Crystal & Symmetry & Case & Method & Result & experimental value \\
\hline
Nb$_{2}$AlC MAX phase & P6$_{3}$/mmc, No. 194 & - & BLYP & bulk elastic modulus 156 GPa & bulk modulus 208 GPa (anvil cell compression) \\
1T-NiTe$_{2}$ & P-3m1, No. 164 & - & r2SCAN & cohesive energy 3.28 eV atom⁻¹ & - \\
monoclinic Na$_{2}$CdGe$_{2}$Se$_{6}$ & Cc, No. 9 & r2SCAN+rVV10 optimized structure & DD-RSH-CAM with spin-orbit coupling & calculated direct band gap 3.06 eV & - \\
Ni3P & I-4 & - & revPBE & μ$_{spin}$(Ni) 0.00 Bohr magnetons & - \\